DFT results

With r²SCAN, we obtain for La6ZnIn2 (P-62m) a nearest-neighbour bond length d(La–Zn) of 3.13 Å and a nearest-neighbour bond length d(La–In) of 3.45 Å. With r²SCAN, we obtain for cubic Sr$_{2}$Ca$_{6}$RhAg (Fm$\bar{3}$m) a nearest-neighbour bond length d(Ca–Rh) of 2.78 Å, a nearest-neighbour bond length d(Ca–Ag) of 3.02 Å and a nearest-neighbour bond length d(Sr–Ca) of 4.10 Å. Calculations on monoclinic AgBi$_{2}$TeO$_{8}$ (C2/m) with r²SCAN yield a nearest-neighbour bond length d(Te–O) of 1.90 Å, a nearest-neighbour bond length d(Ag–O) of 2.03 Å and a nearest-neighbour bond length d(Bi–O) of 2.17 Å. Calculations on orthorhombic LuSeCl (Pmmn) with r²SCAN+rVV10 yield a nearest-neighbour bond length d(Lu–Cl) of 2.60 Å and a nearest-neighbour bond length d(Lu–Se) of 2.77 Å. With r²SCAN+U+rVV10, we obtain for ClI2Ti (No. 63) a nearest-neighbour bond length d(Ti–Cl) of 2.43 Å and a nearest-neighbour bond length d(Ti–I) of 2.82 Å. Calculations on monoclinic TlAgZn$_{2}$Cl$_{6}$ (C2/c) with r²SCAN+rVV10 yield a nearest-neighbour bond length d(Zn–Cl) of 2.23 Å, a nearest-neighbour bond length d(Ag–Cl) of 2.51 Å and a nearest-neighbour bond length d(Tl–Cl) of 3.13 Å. Calculations on tetragonal CsTlGeI$_{4}$ (I4mm) with r²SCAN+rVV10 yield a nearest-neighbour bond length d(Ge–I) of 2.81 Å, a nearest-neighbour bond length d(Tl–I) of 3.37 Å and a nearest-neighbour bond length d(Cs–I) of 3.64 Å. With r²SCAN, we obtain for Eu2(SO4)3 (R-3c) a nearest-neighbour bond length d(S–O) of 1.47 Å and a nearest-neighbour bond length d(Eu–O) of 2.29 Å. With r²SCAN+rVV10, we obtain for BaAg2NpBr8 (P-1) a nearest-neighbour bond length d(Ag–Br) of 2.60 Å, a nearest-neighbour bond length d(Np–Br) of 2.74 Å and a nearest-neighbour bond length d(Ba–Br) of 3.18 Å. With r²SCAN, we obtain for tetragonal SrPd$_{2}$Al$_{9}$ (I4$_{1}$/amd) a nearest-neighbour bond length d(Pd–Al) of 2.62 Å and a nearest-neighbour bond length d(Sr–Al) of 3.38 Å. With r²SCAN+U, we obtain for LaZnFeSnO6 (Pc) a nearest-neighbour bond length d(Fe–O) of 1.89 Å, a nearest-neighbour bond length d(Zn–O) of 1.96 Å, a nearest-neighbour bond length d(Sn–O) of 2.01 Å and a nearest-neighbour bond length d(La–O) of 2.34 Å. Calculations on tetragonal Dy$_{5}$Tl$_{3}$ (I4/mcm) with r²SCAN yield a shortest Tl–Tl distance of 3.05 Å and a nearest-neighbour bond length d(Dy–Tl) of 3.12 Å.